Within HISS, a (110) film of Ti3RhPt2 (about 8 Å thick ({110} on the underlying tetragonal axes), with Au for the outermost Pt) is found to have a calculated energy gap of 0.00 eV.
Within DFT (LDA), a (110)-oriented slab of Sc3RuAg2 (about 9 Å thick (on the ordered crystal's own axes)) is found to have a calculated energy gap of 0.00 eV.
tetragonal Y2CoPdC in #123 was studied in DFT-HSE06, where its electronic DOS in a window of about ±0.4 eV centered on the Fermi energy equals 0.352 states/eV per atom.
A sheet of Sn2PtS6 in C2/m (2 layers) was studied in r²SCAN+rVV10, where its me* equals 0.70 m_0.
Within SevenNet-0 (machine-learned potential), the (100) facet of orthorhombic LiCe2O3H in #71 (8.6 Å film) is found to have a surface energy γ of 1.00 J m⁻².
Within DFT-PBEsol, Sc substituting for Zr (site 1 of 3) in HfZr5N6 in P-6m2 (1 in 20) (remark: doubtful) is found to have a substitution energy E_sub of -0.07 eV.
Sr4SiGeF16 in C2/m was studied in DFT-PBEsol, where its heat of formation equals -3.47 eV/atom.
Within PBEsol+SOC, a Pd-for-Ag substitution (Pd(Ag)) in tetragonal CaAg2O4 in #88 (1 in 8) is found to have a total spin magnetic moment of the cell of 0.978 μB, a largest local spin magnetic moment μ_spin of 0.412 μB and a largest single-atom μ_orb (magnitude) of 0.147 μB.
Within DFT-r2SCAN, an As-for-S substitution (As(S)) (next to 1 Hf) in orthorhombic Ba2HfOS3 in #71 (1 in 15) is found to have a substitution energy E_sub of 3.04 eV.
Na substituting for Hg in Cu2HgSnTe4 in I-42m (1 in 4) was studied in DFT-r2SCAN, where its substitution energy E_sub equals -0.93 eV.
Within DFT-HSE06, a Zn-for-Ir substitution (Zn(Ir)) in A15 Cr3Ir (1 in 8) is found to have a substitution energy E_sub of 0.74 eV.
TiVPt3Si5 in P3m1 was studied in OFR2, where its electronic DOS in a window of about ±0.4 eV centered on the Fermi energy equals 0.568 states/eV per atom.